DFT results

| compound | space group | case | theory | remark | result |
|---|---|---|---|---|---|
| NiSe2 | - | sheet | DFT (LDA) | - | conduction band minimum below the vacuum level 5.1 eV |
| (100)-oriented HfTaC₂ surface | P4/nmm | 9.6 Å thick | HSE12s | - | electronic DOS in a window of about ±0.2 eV centered on the Fermi energy 0.308 states/eV per atom |
| Sb₂STe₂ | Pm | - | r2SCAN+rVV10 | doubtful: the gap is so narrow that the bands may be inverted | hole effective mass mh* harmonically averaged over directions 0.123 m₀ |
| La₂SbSe | R3̄m | - | SevenNet-0 (machine-learned potential) | - | Voigt–Reuss–Hill shear modulus 19.89 GPa; Young's modulus (Voigt–Reuss–Hill average) 53.68 GPa; c11 87.23 GPa; c12 42.16 GPa; c13 51.02 GPa; c33 71.78 GPa |
| CaAl₂Se₄ | I422 | - | DFT-PBEsol | without LO-TO splitting | highest phonon wavenumber at q = 0 (without LO–TO splitting) 414 cm⁻¹ |
| CsSnGaF6 | P1 | neutral F interstitial, 27-atom cell, from the pure elements | DFT-PBEsol | - | defect formation energy -1.8 eV |
| Mg₂SnSiN₄ | P222₁ | P_N center (next to 2 Si), x_P = 12.5% | DFT-HSE06 | - | length of lattice vector a 4.847 Å; b 9.026 Å; lattice parameter c 4.872 Å; average of the 2 shortest interatomic distances from the doping site 2.169 Å; volume change per atom 9.782 % |
| TiTaW2 | Imm2 | - | DFT-r2SCAN | - | electronic DOS in a window of about ±0.2 eV centered on the Fermi energy 0.869 states/eV per atom; mean Fermi speed 4.295 10⁵ m/s |
| La₅PSe₄ | I4/mmm | - | DFT-r2SCAN | - | electronic DOS in a window of about ±0.4 eV centered on the Fermi energy 0.521 states/eV per atom |
| Pd₃Au₃Ag | P6₃/m | neutral Au_Pd center, 28-atom supercell, referenced to the pure elements | DFT-r2SCAN | - | defect formation energy -0.1 eV |
| In2GaBP4 | Pm | neutral Li interstitial, 32-atom cell | DFT-r2SCAN | doubtful: the moment doesn't fit the electron count, so bands are partly filled on this k-mesh | total magnetic moment per cell 0.836 Bohr magnetons; largest on-site spin moment 0.248 Bohr magnetons |
| Rh3GeBi2 | Cmc21 | (100) surface, 11.6 Å film | rev-vdW-DF2 | doubtful: it includes the strain energy of another functional's geometry | specific surface energy 0.8 J m⁻² |